DFT results

Compound	Space group	System	Theory	Remark	Result
amorphous InGaZnO_x (In/Ga/Zn molar ratio 2/1/1)	-	O atom (bonded to 2 In and 2 Ga; 3.39 Å from the defect) at an O vacancy holding one H (charge +1; as H on metal; the missing O was bonded to 1 In, 1 Ga and 1 Zn; nearest metals Zn at 1.7 Å, In at 2.1 Å, Ga at 2.5 Å, Ga at 3.0 Å and Zn at 3.6 Å)	r2SCAN meta-GGA	such values missed their lab check; a learned potential made the glass; includes a lasting rearrangement of the glass	NQCC C_Q for ¹⁷O -2.99 MHz; η (EFG) 0.57
reaction Al(Me-amd)I* → Al(Me-amd)* + I* on NiAl(110)	-	Me-amd: N,N'-dimethylacetamidinate	non-spin-polarized r2SCAN+rVV10//rev-vdW-DF2	the same calculation in rev-vdW-DF2 missed its lab check; these minima needn't be the lowest	forward reaction barrier relative to the local minimum directly before the TS 0.094 eV; reverse Ea from the product-side minimum next to the TS 0.122 eV
the gas-phase dissociative ionization e⁻ + HNEt2 → CH3CHNHCH2CH3⁺ + H + 2 e⁻	-	parent molecule: diethylamine	ωB97M-V//ωB97X-D3(BJ)	-	0 K thermochemical threshold energy 9.02 eV
H_O (one H on an O site) in amorphous In-Ga-Zn oxide with In:Ga:Zn = 4:1:1	-	Fermi level at the conduction band minimum (CBM), statistics over 17 possible electron trap sites	r2SCAN meta-GGA	a learned potential made the glass; not checked against measurements	site fraction with stable q = +1 100 %
a-In-Zn-O (cation ratio In:Zn = 1:3)	-	Zn atom (bonded to 4 O; 3.58 Å from the defect) at interstitial H (charge -1; as a hydroxyl; nearest metals Zn at 2.4 Å, In at 2.5 Å, Zn at 2.6 Å, In at 2.6 Å and Zn at 2.8 Å)	LAK on r2SCAN geometries	such values missed their lab check; a learned potential made the glass; metals trap two of the electrons, and in HSE06 such forms are almost never as stable as charge +1; includes a lasting rearrangement of the glass	C_Q (e²qQ/h) of ⁶⁷Zn 45.7 MHz
the gas-phase dissociative electron attachment e⁻ + GaHI → GaH + I⁻	-	-	ωB97M-V//ωB97X-D3(BJ)	not checked against measurements	0 K thermochemical threshold energy -1.35 eV
2×1-reconstructed Si(100) slab with both atoms of every dimer singly H-terminated	-	Al atom (bonded to H and 3 Cl) of intact adsorbed AlCl3, coverage 0.85 × 10¹⁴ cm⁻²	r2SCAN+rVV10	-	d(Al–H) 1.80 angstrom; length of the shortest aluminum–chlorine bond 2.08 angstrom; longest Al–Cl bond length 2.10 angstrom; height relative to the topmost heavy atom of the surface before adsorption 2.6 angstrom
bare a-InGaZnO4	-	C atom (bonded to 2 H, C and Zn, and to Zn of the surface) of intact adsorbed ZnEt2, coverage 0.86 × 10¹⁴ cm⁻²	PBEsol ΔSCF on r2SCAN+rVV10 geometries	not checked against measurements; one small patch, and a learned potential made the glass; at best metastable, as a reacted form is lower	core-level C 1s binding-energy shift (relative to C bonded to 2 H, C and Zn in gaseous ZnEt2) 0.72 eV
P21/c monoclinic phase of Hf0.5Zr0.5O2 with Ca dopants at 3.12% of cation sites and charge-neutralizing O vacancies at 1.56% of sites	-	epitaxially strained to the (111) plane of the polar phase at +1% biaxial strain, in its own lowest-energy orientation, single Zr16Hf15CaO63 SQS	r2SCAN meta-GGA	not checked against measurements	mean static dielectric constant at fixed strain 19.9; clamped out-of-plane static dielectric constant, long axis tilted ~55° and 2-fold axis ~55° from the film normal, the normal lying within the obtuse angle 21.4; one third of the trace of the optical dielectric tensor 4.81; smallest principal component of the clamped static dielectric tensor 17.2; middle eigenvalue of the static dielectric tensor at fixed strain 20.7; ε_max^S (static, largest principal value) 21.8
wurtzite GaN containing 8.33 at.% scandium relative to total cations	-	(0001) film, biaxial strain ε = -3%, one quasi-random cation arrangement in a Ga44Sc4N48 cell	r2SCAN+rVV10	-	volume per cation 22.12 Å3; c/a axial ratio 1.699; internal parameter u averaged over the cell 0.3694; mean of the two in-plane normal stresses (positive in tension) -13.6 GPa
alpha-quartz SiO2	P3221, No. 154	V(O) defect, net spin moment: 1 μB for charge +1, 0 μB for charge 0, metastable defect configuration for charge +1	r2SCAN meta-GGA	one charge is never the lowest (negative U); such energies were too low in their lab check	vertical emission energy for radiative electron capture at charge state +1 3.58 eV; vertical excitation energy from the VBM to the defect level, initial charge state +1 3.03 eV
bare W(110)	-	reaction [C2H5S]* + HfCp(NMe2)3 → NMe2* + [C2H5S]Hf(C5H5)(NMe2)2 (HfCp(NMe2)3 = (cyclopentadienyl)tris(dimethylamido)hafnium) at a full inhibitor layer of ethanethiol (bound by EtSH → C2H5S* + ½ H2; 6.1 per nm²), less one molecule per cell,, 1.48 nm² cell, gas at 10 Pa	transition-state theory on r2SCAN+rVV10	not checked against measurements; from a constrained structure, not a true saddle; the final products' energy is unknown; with estimated vibrations	log10 of the site-normalised net rate (s⁻¹) at 150 °C, parallel reactions not considered -28.4; log10 of the site-normalised net rate (s⁻¹) at 250 °C, parallel reactions not considered -24.3; log10 of the site-normalised net rate (s⁻¹) at 350 °C, parallel reactions not considered -21.5
hexagonal BaSn3	P63/mmc, No. 194	crystal structure from r2SCAN	HSE06 + Boltzmann transport with a constant mean free path	the same calculation in r2SCAN missed its lab check; so anisotropic that a polycrystal's value can lie far from the mean	normal Hall coefficient at 295 K (low field along a, negative for n-type conduction) -2.08 ×10⁻¹⁰ m³/C; low-field ordinary Hall coeff. (295 K, B ∥ c, n-type negative) -11.4 ×10⁻¹⁰ m³/C; ordinary Hall effect (OHE) coefficient averaged over orientations at 295 K (weak field, negative for electrons) -5.17 ×10⁻¹⁰ m³/C
amorphous In2O3	-	In atom (bonded to 5 O; 3.50 Å from the defect) at interstitial H (charge -1; as H on metal; nearest metals In at 1.8 Å, In at 2.0 Å, In at 2.8 Å, In at 3.2 Å and In at 3.3 Å)	r2SCAN meta-GGA	not checked against measurements; a learned potential made the glass; usually not the lowest form at this charge; without the cell's charged background, about 0.2 eV higher per unit of positive charge; with the core hole its sign may differ	ΔEB(In 1s, initial state) with respect to the pristine-film In average -0.13 eV; initial-state indium 1s core-electron binding energy minus that of the same atom without the defect -0.14 eV
the reactant complex of the gas-phase ligand exchange MoCl4 + SiH2I2 → MoCl3I + SiH2ClI	-	triplet	ωB97X-D3(BJ)	-	separation of the silicon and chlorine atoms between which the reaction forms a bond 3.38 angstrom; Mayer bond order of the new Si–Cl bond made by the reaction 0.05
the gas-phase dissociative electron attachment e⁻ + PbS2 → PbS⁻ + S	-	-	B2GP-PLYP-D3(BJ)//ωB97X-D3(BJ)	not checked against measurements	0 K thermochemical threshold energy 0.68 eV
gaseous RhCp(cod)⁺	-	doublet, cation of: (1,5-cyclooctadiene)(cyclopentadienyl)rhodium	ωB97X-D3(BJ)	-	zero-point vibrational energy (ZPVE) 7.368 eV
elementary step CH2CCHC* + * → CHCCHC* + H* on Ni(111)	-	-	rev-vdW-DF2	not checked against measurements	reaction energy relative to isolated adsorbed species, without coadsorbate interactions -0.27 eV
Cl/NiSi(111) (Ni/Si termination, O precoverage 10.4 nm⁻²)	-	1.16 nm² surface supercell	rev-vdW-DF2	this method missed its lab check on clean surfaces; the surface itself rearranges; the layer rearranges into a lower form than its reference; an adsorbed state may be short-lived; the layer has a lower arrangement that the search missed; the search may have missed a lower arrangement of the layer; may include a further rebuilding of the surface	adsorption energy ΔE_ads (exothermic negative) -3.51 eV; coverage-induced change in adsorption energy from the clean surface (positive if weaker) 0.33 eV
gaseous WOCl4(SMe2)	-	name: tetrachloro(dimethyl sulfide)oxotungsten	ωB97X-D3(BJ)	-	d(W–O) 1.669 angstrom; shortest center-to-ligand W-Cl distance 2.292 angstrom; center-to-ligand d_max(W–Cl) 2.311 angstrom; d(W–S) 2.806 angstrom; smallest chlorine–tungsten–chlorine angle 89 degrees; maximum bond angle θ(Cl-W-Cl) 162 degrees
H2 adsorbed on O-precovered Rh(111) with 9.9 O atoms per nm²	-	1.01 nm² surface supercell	r2SCAN+rVV10//rev-vdW-DF2	the same calculation in rev-vdW-DF2 missed its lab check on clean surfaces; the search may have missed a lower arrangement of the layer; the slab's lower magnetic state isn't used	adsorption energy ΔE_ads (exothermic negative) -0.08 eV
Si0.5Ge0.5(100), with OH on each dimer's Si and H on its Ge, on alternate sides of the row	-	band of the O-H stretch of OH bonded to Si (4 modes per cell), 1.2 nm² supercell	rev-vdW-DF2	one random arrangement of the alloy	average interatomic distance in the bonds that stretch 0.973 angstrom
inward diffusion of O at the Al-terminated Al3Ti(110) surface	-	the most weakly bound atom of an adsorbed layer of 5.7 O atoms/nm² (4 per cell), with the others left on the surface, from its most stable site on the surface to that up to 2.15 Å deep	BEEF-vdW on rescaled rev-vdW-DF2 geometries	not checked against measurements; metastable, as a structure with another adatom moved lies lower; the saddle leads to a state with another adatom moved	effective barrier for the overall process, ZPE not included 0.62 eV
wurtzite BeO	-	N(O) defect	HSE06 hybrid DFT	a charge may not be stable; the carriers may be the host's own; not checked against measurements	highest thermodynamically stable charge state 4 e